## Mg₄KSb₃ (P4/mmm)
MS0 results
hole effective mass (harmonic mean over directions): 0.496 m_e

## HfSeH2 (R-3m)
optB88-vdW results
hole effective mass (harmonic mean over directions): 0.598 m_e
G_VRH: 28.75 GPa
E_Hill: 73.96 GPa
single-crystal elastic constant C11: 191.0 GPa
single-crystal elastic constant C12: 72.57 GPa

## LiYO₂ (R3̄m)
DFT-LDA results
hole effective mass (harmonic mean over directions): 1.296 m_e
single-crystal elastic constant C11: 206.5 GPa
single-crystal elastic constant C12: 63.53 GPa
single-crystal elastic constant C13: 54.05 GPa
single-crystal elastic constant C33: 241.8 GPa

## AgSiSb (R3m)
GGA-PBEsol results
remark: doubtful: the gap is so narrow that the bands may be inverted
hole effective mass (harmonic mean over directions): 0.208 m_e

## Ga₂Sb₂Te₅Se (Cm)
rVV10 results
hole effective mass (harmonic mean over directions): 0.417 m_e

## RbAu3Te2 (P-3m1)
optPBE-vdW results
remark: doubtful: it relaxed to a cell whose proportions differ from the given one's by over 8%
hole effective mass (harmonic mean over directions): 0.693 m_e
G_VRH: 4.67 GPa
E_Hill: 12.50 GPa
single-crystal elastic constant C11: 17.23 GPa
single-crystal elastic constant C12: 10.63 GPa

## BaSrZr2O6 (Imm2)
GGA-PBEsol results
remark: doubtful
hole effective mass (harmonic mean over directions): 2.438 m_e

## ZnMgSi₂P₄ (Cm)
GGA-PBEsol results
remark: doubtful
hole effective mass (harmonic mean over directions): 0.558 m_e